1. orthorhombic PdO<sub>2</sub> (Pnnm): HSE06 + spin-orbit coupling 600 K conductivity-to-relaxation-time ratio (undoped) 1.5e-05 ×10¹⁸ per Ω m s, 900 K conductivity-to-relaxation-time ratio (undoped) 0.0034 ×10¹⁸ per Ω m s
2. monoclinic FeCoGeSi (P2<sub>1</sub>): r2SCAN + spin-orbit coupling MAE per unit volume 0.070 MJ/m³, magnetic anisotropy energy (MAE) 0.020 meV per magnetic atom
3. V/Ga<sub>2</sub>AsSb(110) Schottky junction: r2SCAN with HSE06 band edges (remark: this method failed a lab check: a barrier's change between two contacts on one III–V crystal; this method failed a lab check: a barrier's change between two nitrides or other such compounds on Si or Ge) Schottky barrier Φ<sub>n</sub> 0.03 eV
4. orthorhombic La<sub>2</sub>ZrS<sub>5</sub> (Pnma): r2SCAN + spin-orbit coupling 600 K conductivity-to-relaxation-time ratio (undoped) 3.8e-06 ×10¹⁸ per Ω m s
5. R-3 BiI3(01-12) on P63mc CdSe(10-10): r2SCAN+rVV10 with HSE06 band edges (remark: this method missed its lab check) conduction band offset E<sub>c</sub>(film) − E<sub>c</sub>(substrate) 0.03 eV
6. orthorhombic Cs<sub>2</sub>CrAs<sub>2</sub> (Ibam): r2SCAN + spin-orbit coupling As orbital magnetic moment (spin quantization axis along c) 0.012 Bohr magnetons, μ<sub>orb</sub> of Cr (spins ∥ b) -0.012 Bohr magnetons, μ<sub>orb</sub> of As (spins ∥ b) 0.014 Bohr magnetons
7. cubic AgCr<sub>2</sub>Te<sub>4</sub> (Fd-3m), V<sub>Cr</sub><sup>0</sup> center, Cr-rich: r2SCAN+rVV10 (remark: ends as Ag on Cr's site, 4.7 Å from a vacancy of Ag) formation enthalpy 2.39 eV
8. PrPt2 (Fd-3m), holes: HSE06 hybrid DFT S (300 K, doping 1e+18 cm⁻³) 6 uV/K, S (300 K, doping 1e+19 cm⁻³) 6 uV/K, S (300 K, doping 1e+20 cm⁻³) 7 uV/K, S (300 K, doping 1e+21 cm⁻³) 13 uV/K
9. Cr2Pd6Au (Fmmm): r2SCAN + spin-orbit coupling MAE per unit volume 1.22 MJ/m³, magnetic anisotropy energy (MAE) 0.51 meV per magnetic atom
10. orthorhombic NdPtGa (Pnma): r2SCAN meta-GGA Pt-site V<sub>zz</sub> 27.4 ×10²¹ V/m², EFG asymmetry (Pt) 0.21
11. orthorhombic Sb<sub>2</sub>Te<sub>3</sub> (Fdd2), 121Sb Mössbauer spectrum: r2SCAN+rVV10 EFG asymmetry (Sb) 0.12
12. Sc5Mg2Ir2Pd (P4/mbm), 193Ir Mössbauer spectrum: r2SCAN meta-GGA quadrupole splitting ΔE<sub>Q</sub> of Ir -3.24 mm/s, Ir-site V<sub>zz</sub> -19.7 ×10²¹ V/m², EFG asymmetry (Ir) 0.63
13. GaAlP2 (I-42d), interstitial Al, in the growth that favours it most: r2SCAN with HSE06 band edges defect formation energy at the valence band maximum (q = +1) 1.84 eV, defect formation energy at the valence band maximum (q = 0) 4.08 eV
14. kyanite-type Al<sub>2</sub>GeO<sub>5</sub>, Ga<sub>Ge</sub> center, 2i site, fractional coordinates 0.21, 0.7, 0.07, growth regime where this defect forms most readily: r2SCAN with HSE06 band edges (remark: further charges may be stable) defect formation energy at mid-gap 0.39 eV
15. NiPtBi (P-3m1): r2SCAN + spin-orbit coupling Bi orbital magnetic moment (spin quantization axis along c) 0.000 Bohr magnetons, orbital magnetic moment of nickel with spins along the a axis 0.022 Bohr magnetons, orbital magnetic moment of bismuth with spins along the a axis 0.002 Bohr magnetons
16. orthorhombic W<sub>5</sub>RhIr<sub>6</sub> (Immm): r2SCAN meta-GGA Rh-site V<sub>zz</sub> -1.13 ×10²¹ V/m²